First-principles data

Crystal	Case	Theory	Smallest Wiberg index between tungsten and a coordinated carboxyl oxygen	Largest Wiberg bond index between W and a carboxyl O of the ligand	Lowest Wiberg bond index (WBI) among the tungsten–oxo bonds	Highest W–oxo Wiberg bond order	WBI(W–OH)
aqueous [WO2(C2HO4)(C2O4)(OH)]²⁻	distorted octahedral, singlet, ligand bound by 3 carboxyl O, protonated at carboxyl O; ligand, in any protonation state: oxalate	ωB97M-V/SMD//B3LYP-D4 with no outer waters	0.24	0.47	1.60	1.68	0.86